DFT results

## the reaction BH3* + Cl* → BH2* + HCl* on Rh(211) precovered with 5.6 Cl per nm², 1.07 nm² cell
harmonic transition-state theory on r2SCAN+rVV10//rev-vdW-DF2 results
remark: the same calculation in rev-vdW-DF2 missed its lab check on clean surfaces' barriers; the layer rearranges into a higher form than its reference, and a lower one may exist; the slab's lower magnetic state isn't used
log10 of the forward rate constant in s⁻¹ (200 °C, per site at unit coverages): 2.3
log10 of the forward rate constant in s⁻¹ (300 °C, per site at unit coverages): 4.3
log10 of the forward rate constant in s⁻¹ (400 °C, per site at unit coverages): 5.7
log10 of the backward rate constant in s⁻¹ (300 °C, per site at unit coverages): 5.5

## a single Ag adatom at a B step (with a triangular microfacet) of Ir(111)
r2SCAN+rVV10 results
remark: this method missed its lab check on barriers; the program warned about an electronic state
hopping barrier on the upper terrace: 0.111 eV
hopping barrier along the step's foot: 0.413 eV
barrier for descending the step by a hop, from its upper edge: 0.366 eV
Ehrlich-Schwoebel barrier by a hop (descent saddle less terrace saddle): 0.258 eV

## clean Co(0001) surface, surface Co atom (bonded to 9 Co, and to Mo of the adsorbate; 0.1 Å below the adsorbate-free surface's top heavy atom) beside the adsorbed product of the step MoO2Cl2 → MoO2Cl* + Cl*, θ = 1.19 nm⁻²
PBEsol ΔSCF on r2SCAN+rVV10 geometries results
remark: its lab check passed, but had no case like this; its calibration, in a metal, may not carry over; the product may have lower forms; about the mean of a spin-split line
core-level Co 2p3/2 binding energy (from the Fermi level, calibrated to one measured line): 778.50 eV

## GaN, pair made of a Be dopant on a Ga site and a B dopant on a Ga site, charge 0, spin 1/2, about Cs symmetry, nucleus: Ga with 4 N at 1.92 to 2.01 Å, 2.01 Å from the atom with the most spin, mean of 2 alike
DFT-HSE06 results
remark: the isotropic part lacks core polarization
isotropic ⁶⁹Ga hyperfine coupling a: -89.7 MHz
axial ⁶⁹Ga hyperfine coupling b (A∥ = a + 2b): -1.46 MHz

## I-precovered (6.8 nm⁻²), Al-terminated θ-CuAl2(001) with adsorbed AlCl3, in-plane cell area 1.46 nm²
rev-vdW-DF2 results
remark: the surface itself rearranges
longest Al-Cl bond length within the adsorbate: 2.13 Å

## an As vacancy near the interface of Al2O3 on As-terminated In0.5Ga0.5As(001), 3.8 Å into the In0.5Ga0.5As from interface 1, the upper As-terminated (001) face of In0.5Ga0.5As against Al2O3, at a site bonded to 2 Ga + 2 In
DFT-HSE06 results
remark: one site in one model; includes a wider rearrangement of the stack; this method missed its lab check
effective correlation energy U (charge +2): -0.83 eV
effective correlation energy U (charge +1): 1.28 eV

## diamond (C), pair made of Sn on a lattice site and N on a lattice site, charge 0, spin 1/2, about Cs symmetry, nucleus: Sn with 1 N at 1.85 Å and 3 C at 1.88 to 1.92 Å, part of the defect, 2.61 Å from the atom with the most spin
r2SCAN on HSE06 geometries results
net spin on the atom (in its Voronoi cell): 0.004 electrons

## O vacancy holding one H in amorphous Sn-Zn oxide (Sn:Zn = 1:1), Fermi level at the conduction band minimum (CBM), statistics over 12 possible electron trap sites
DFT-HSE06 results
remark: a learned potential made the glass; not checked against measurements
share of sites whose stable charge is +1: 83 %
share of sites whose stable charge is -1: 17 %